Computed values

DFT (PBEsol) predicts that titanium nitride (TiN) (space group Fm3̄m) (under a constant hydrostatic pressure of 8 GPa, in tension along [111], other stresses relaxed, stress and strain counted from the hydrostatic state) has a true stress σ at a tensile strain of 1% of 4.61 GPa, a true stress σ at a tensile strain of 2.5% of 11.4 GPa, a true stress σ at a tensile strain of 5% of 22.4 GPa, a true stress σ at a tensile strain of 7.5% of 33.0 GPa, a true stress σ at a tensile strain of 10% of 43.3 GPa and a true stress σ at a tensile strain of 12.5% of 53.1 GPa.
RPBE predicts that an ordered substitutional alloy with Ga occupying 1/16 of the Si sites in Si (space group Fd3̄m) (neutral Si15Ga cell of symmetry F-43m, in tension along [111], other stresses relaxed) has a true stress σ at a tensile strain of 15% of 16.8 GPa, a true stress σ at a tensile strain of 17.5% of 17.6 GPa, a true stress σ at a tensile strain of 18.6% of 17.6 GPa, a true stress σ at a tensile strain of 20% of 17.6 GPa and a true stress σ at a tensile strain of 22.5% of 16.6 GPa.
r2SCAN meta-GGA gives titanium silicide (TiSi₂) (space group Fddd) (C54 structure, axes b < a < c, in tension along [101], other stresses relaxed) a true stress σ at a tensile strain of 15% of 23.1 GPa, a true stress σ at a tensile strain of 15.7% of 23.2 GPa, a true stress σ at a tensile strain of 16.2% of 23.1 GPa, a true stress σ at a tensile strain of 16.9% of 22.6 GPa and a true stress σ at a tensile strain of 17.5% of 21.9 GPa.
DFT (PBEsol) predicts that aluminum nitride (AlN) (space group P6₃mc) (wurtzite structure, under a constant hydrostatic pressure of 4 GPa, in tension along [2-1-10], other stresses relaxed, stress and strain counted from the hydrostatic state) has a true stress σ at a tensile strain of 14.2% of 29.0 GPa and a true stress σ at a tensile strain of 15% of 28.6 GPa.
r2SCAN meta-GGA predicts that Cu (space group Fm3̄m) (in tension along [100], other stresses relaxed) has a true stress σ at a tensile strain of 1% of 0.87 GPa, a true stress σ at a tensile strain of 2.5% of 2.30 GPa, a true stress σ at a tensile strain of 5% of 4.92 GPa and a true stress σ at a tensile strain of 7.5% of 7.72 GPa.
r2SCAN meta-GGA gives Ti (space group P63/mmc) (in tension along [10-10], other stresses relaxed) (remark: in r2SCAN the structure is unstable, or nearly so, even before it's strained; run without spin, though a magnetic state lies lower at the highest stress; sensitive to the electronic smearing) a true stress σ at a tensile strain of 1% of 1.34 GPa, a true stress σ at a tensile strain of 2.5% of 3.24 GPa, a true stress σ at a tensile strain of 5% of 5.93 GPa, a true stress σ at a tensile strain of 7.5% of 8.28 GPa, a true stress σ at a tensile strain of 10% of 9.82 GPa and a true stress σ at a tensile strain of 12.5% of 10.7 GPa.
DFT (PBEsol) predicts that Co (space group P6₃/mmc) (under a constant hydrostatic tension of 2 GPa, in tension along [2-1-10], other stresses relaxed, stress and strain counted from the hydrostatic state) has a true stress σ at a tensile strain of 10% of 12.4 GPa.
r2SCAN meta-GGA predicts that gallium arsenide (GaAs) (space group F4̄3m) (under a constant hydrostatic pressure of 8 GPa, in tension along [100], other stresses relaxed, stress and strain counted from the hydrostatic state) (remark: past the first instability in r2SCAN) has a true stress σ at a tensile strain of 27.5% of 25.8 GPa, a true stress σ at a tensile strain of 28.7% of 25.9 GPa, a true stress σ at a tensile strain of 30% of 25.7 GPa and a true stress σ at a tensile strain of 32.5% of 24.2 GPa.
DFT (PBEsol) predicts that InAs (space group F-43m) (in tension along [110], other stresses relaxed) has a true stress σ at a tensile strain of 1% of 0.70 GPa, a true stress σ at a tensile strain of 2.5% of 1.72 GPa, a true stress σ at a tensile strain of 5% of 3.26 GPa, a true stress σ at a tensile strain of 7.5% of 4.61 GPa, a true stress σ at a tensile strain of 10% of 5.77 GPa and a true stress σ at a tensile strain of 12.5% of 6.72 GPa.
DFT (PBEsol) gives W (space group Im3̄m) (under a constant hydrostatic pressure of 4 GPa, in tension along [100], other stresses relaxed, stress and strain counted from the hydrostatic state) a true stress σ at a tensile strain of 13.6% of 30.9 GPa, a true stress σ at a tensile strain of 15% of 30.6 GPa and a true stress σ at a tensile strain of 17.5% of 28.9 GPa.
r2SCAN meta-GGA gives strontium titanium oxide (SrTiO₃) (space group Pm3̄m) (cubic perovskite structure, in tension along [111], other stresses relaxed) (remark: in r2SCAN the structure is unstable, or nearly so, even before it's strained; run without spin, though a magnetic state lies lower at the highest stress) a true stress σ at a tensile strain of 45% of 61.1 GPa, a true stress σ at a tensile strain of 47.5% of 61.0 GPa, a true stress σ at a tensile strain of 50% of 60.6 GPa, a true stress σ at a tensile strain of 52.5% of 60.1 GPa and a true stress σ at a tensile strain of 55% of 59.2 GPa.
DFT (PBEsol) gives CSi (space group P6₃mc) (4H polytype, in uniaxial strain normal to (0001), lateral lattice held) a true stress σ at a tensile strain of 18% of 46.4 GPa.
RPBE predicts that C (space group Fd3̄m) (in tension along [210], other stresses relaxed) (remark: past the first instability in r2SCAN) has a true stress σ at a tensile strain of 20% of 117.0 GPa, a true stress σ at a tensile strain of 22.5% of 119.2 GPa, a true stress σ at a tensile strain of 25% of 118.9 GPa and a true stress σ at a tensile strain of 27.5% of 116.2 GPa.
r2SCAN meta-GGA predicts that Ru (space group P6₃/mmc) (in uniaxial strain normal to (10-10), lateral lattice held) has a true stress σ at a tensile strain of 1.2% of 6.89 GPa, a true stress σ at a tensile strain of 3% of 16.0 GPa, a true stress σ at a tensile strain of 6% of 28.4 GPa, a true stress σ at a tensile strain of 9% of 37.5 GPa and a true stress σ at a tensile strain of 12% of 43.7 GPa.
DFT (PBEsol) gives TaN (space group P-6m2) (WC-type structure, under a constant hydrostatic pressure of 8 GPa, in tension along [2-1-10], other stresses relaxed, stress and strain counted from the hydrostatic state) a true stress σ at a tensile strain of 15% of 60.1 GPa, a true stress σ at a tensile strain of 17.5% of 64.7 GPa, a true stress σ at a tensile strain of 20% of 67.5 GPa, a true stress σ at a tensile strain of 22.5% of 68.4 GPa, a true stress σ at a tensile strain of 23.7% of 68.5 GPa and a true stress σ at a tensile strain of 25% of 68.4 GPa.
r2SCAN meta-GGA gives InSb (space group F-43m) (in tension along [100], other stresses relaxed) a true stress σ at a tensile strain of 30% of 10.5 GPa and a true stress σ at a tensile strain of 32.5% of 10.3 GPa.
DFT (PBEsol) gives nickel silicide (NiSi) (space group Pnma) (MnP-type structure, axes b < a < c, in tension along [100], other stresses relaxed) (remark: not well converged with the k-mesh, so an early peak may not be real) a true stress σ at a tensile strain of 1% of 1.60 GPa, a true stress σ at a tensile strain of 2.5% of 3.20 GPa, a true stress σ at a tensile strain of 3.1% of 3.86 GPa, a true stress σ at a tensile strain of 3.8% of 4.51 GPa, a true stress σ at a tensile strain of 4.4% of 4.44 GPa and a true stress σ at a tensile strain of 5% of 4.13 GPa.
DFT (PBEsol) gives lithium tantalum oxide (LiTaO₃) (space group R3c) (LiNbO3-type structure, in uniaxial strain normal to (10-10), lateral lattice held) a true stress σ at a tensile strain of 1.2% of 2.71 GPa, a true stress σ at a tensile strain of 3% of 6.29 GPa, a true stress σ at a tensile strain of 6% of 10.8 GPa, a true stress σ at a tensile strain of 7.5% of 12.3 GPa, a true stress σ at a tensile strain of 8.2% of 12.6 GPa and a true stress σ at a tensile strain of 9% of 12.5 GPa.
RPBE predicts that cerium oxide (CeO₂) (space group Fm3̄m) (fluorite-type structure, in tension along [111], other stresses relaxed) has a true stress σ at a tensile strain of 15% of 6.69 GPa.
DFT (PBEsol) predicts that Ir (space group Fm3̄m) (in uniaxial strain normal to (100), lateral lattice held) has a true stress σ at a tensile strain of 1.2% of 7.47 GPa, a true stress σ at a tensile strain of 3% of 17.6 GPa, a true stress σ at a tensile strain of 6% of 31.7 GPa and a true stress σ at a tensile strain of 9% of 42.7 GPa.
r2SCAN meta-GGA gives lanthanum oxide (La₂O₃) (space group P3̄m1) (A-type structure, in tension along [10-10], other stresses relaxed) a true stress σ at a tensile strain of 15% of 8.90 GPa, a true stress σ at a tensile strain of 17.5% of 9.98 GPa, a true stress σ at a tensile strain of 20% of 11.0 GPa, a true stress σ at a tensile strain of 22.5% of 11.8 GPa, a true stress σ at a tensile strain of 24% of 11.9 GPa and a true stress σ at a tensile strain of 25% of 11.9 GPa.
DFT (PBEsol) gives ZnO (space group P63mc) (wurtzite structure, in tension along [2-1-10], other stresses relaxed) a true stress σ at a tensile strain of 1% of 1.11 GPa, a true stress σ at a tensile strain of 2.5% of 2.85 GPa, a true stress σ at a tensile strain of 5% of 5.62 GPa, a true stress σ at a tensile strain of 7.5% of 8.33 GPa, a true stress σ at a tensile strain of 10% of 11.0 GPa and a true stress σ at a tensile strain of 12.5% of 13.3 GPa.
r2SCAN meta-GGA predicts that SiO2 (space group P3121) (α-quartz structure, in uniaxial strain normal to (0001), lateral lattice held) (remark: past the peak, where the crystal may have given way) has a true stress σ at a tensile strain of 43.5% of 60.0 GPa.
RPBE gives barium titanium oxide (BaTiO₃) (space group P4mm) (tetragonal perovskite structure, in tension along [110], other stresses relaxed) (remark: in r2SCAN the structure is unstable, or nearly so, even before it's strained) a true stress σ at a tensile strain of 30% of 37.8 GPa, a true stress σ at a tensile strain of 32.5% of 39.1 GPa, a true stress σ at a tensile strain of 35% of 40.1 GPa, a true stress σ at a tensile strain of 37.5% of 40.8 GPa, a true stress σ at a tensile strain of 40% of 41.4 GPa and a true stress σ at a tensile strain of 42.5% of 41.7 GPa.
r2SCAN meta-GGA predicts that Si3N4 (space group P63/m) (β-Si3N4-type structure, in tension along [2-1-13], other stresses relaxed) has a true stress σ at a tensile strain of 15% of 42.2 GPa, a true stress σ at a tensile strain of 17.5% of 46.9 GPa, a true stress σ at a tensile strain of 19.2% of 49.0 GPa and a true stress σ at a tensile strain of 20% of 48.7 GPa.
r2SCAN meta-GGA gives Ge (space group Fd3̄m) (in uniaxial strain normal to (100), lateral lattice held) a true stress σ at a tensile strain of 36% of 18.0 GPa and a true stress σ at a tensile strain of 39% of 17.7 GPa.
r²SCAN+rVV10 gives BN (space group P63/mmc) (layered hexagonal structure, in tension along [0001], other stresses relaxed) a true stress σ at a tensile strain of 1% of 0.35 GPa, a true stress σ at a tensile strain of 2.5% of 0.80 GPa, a true stress σ at a tensile strain of 5% of 1.37 GPa, a true stress σ at a tensile strain of 7.5% of 1.76 GPa, a true stress σ at a tensile strain of 10% of 2.01 GPa and a true stress σ at a tensile strain of 12.5% of 2.15 GPa.
DFT (PBEsol) gives indium phosphide (InP) (space group F4̄3m) (under a constant hydrostatic tension of 2 GPa, in tension along [111], other stresses relaxed, stress and strain counted from the hydrostatic state) a true stress σ at a tensile strain of 1% of 1.00 GPa, a true stress σ at a tensile strain of 2.5% of 2.49 GPa, a true stress σ at a tensile strain of 5% of 4.80 GPa, a true stress σ at a tensile strain of 7.5% of 6.86 GPa, a true stress σ at a tensile strain of 10% of 8.53 GPa and a true stress σ at a tensile strain of 12.5% of 9.67 GPa.
DFT (PBEsol) predicts that magnesium oxide (MgO) (space group Fm3̄m) (in tension along [111], other stresses relaxed) has a true stress σ at a tensile strain of 1% of 3.35 GPa, a true stress σ at a tensile strain of 2.5% of 8.34 GPa, a true stress σ at a tensile strain of 5% of 16.5 GPa, a true stress σ at a tensile strain of 7.5% of 24.2 GPa, a true stress σ at a tensile strain of 10% of 31.5 GPa and a true stress σ at a tensile strain of 12.5% of 38.3 GPa.
r2SCAN meta-GGA predicts that aluminum oxide (Al₂O₃) (space group R3̄c) (corundum-type structure, in uniaxial strain normal to (10-10), lateral lattice held) has a true stress σ at a tensile strain of 15% of 37.8 GPa and a true stress σ at a tensile strain of 18% of 33.6 GPa.
DFT (PBEsol) gives Al (space group Fm3̄m) (under a constant hydrostatic pressure of 8 GPa, in tension along [100], other stresses relaxed, stress and strain counted from the hydrostatic state) a true stress σ at a tensile strain of 15% of 13.3 GPa.
DFT (PBEsol) gives molybdenum phosphide (MoP) (space group P6̄m2) (WC-type structure, in tension along [10-10], other stresses relaxed) a true stress σ at a tensile strain of 1% of 2.87 GPa, a true stress σ at a tensile strain of 2.5% of 6.88 GPa, a true stress σ at a tensile strain of 5% of 13.0 GPa, a true stress σ at a tensile strain of 7.5% of 18.4 GPa, a true stress σ at a tensile strain of 10% of 23.0 GPa and a true stress σ at a tensile strain of 12.5% of 26.9 GPa.